First-principles data

B3LYP-D4/C-PCM with no outer waters gives aqueous [Ga(C6H19N4)(OH)(H2O)2]³⁺ (octahedral, singlet, ligand bound by 3 amine N, protonated at amine N; ligand, in any protonation state: triethylenetetramine) a shortest interatomic distance from Ga to the ligand's amine N of 2.090 Å, a maximum Ga–N_amine distance of 2.121 Å, a bond distance between gallium and the hydroxyl oxygen of 1.884 Å, a minimum Ga–O(H2O) bond distance of 2.121 Å and a greatest gallium–oxygen bond length to an aqua ligand of 2.133 Å.